Calculated properties

Crystal, Symmetry, Method, Remark, Effective mass of electrons [m_0]
CdSiF6, R-3, SG4, -, 0.61
Y3SeS2F3, R32, DFT (PBEsol), -, 0.31
ordered Hg0.25Cd0.75S0.75Se0.25, R3m, DFT-LDA, -, 0.05
Cd3HgZn3Se7, R3m, r2SCAN meta-GGA, -, 0.08
AsSAt, P21/m, HSE06 hybrid DFT, -, 0.21
MgCd2ZnSe4, Cm, DFT-LDA, -, 0.09
FrBaF3, R3c, N12, -, 0.45
Zn3Se2O, Cmc21, r2SCAN meta-GGA, -, 0.14
ordered Sn0.25Si0.75O2, Pmmm, MS-B86bl, -, 0.35
MgAs2O6, P-31m, r2SCAN meta-GGA, -, 0.39
KLiZnO2, P3m1, DFT (PBEsol), -, 0.31
LaIrH6, R-3m, r2SCAN meta-GGA, -, 0.70
Li4SrAs2, R-3m, r2SCAN meta-GGA, -, 0.41
ordered Cs0.5Rb1.5Te, P-4m2, HSE06 hybrid DFT, -, 0.32
Sr2GaNbO6, I4/m, r2SCAN meta-GGA, doubtful, 1.48
ScSbO4, P21/c, WC, -, 0.45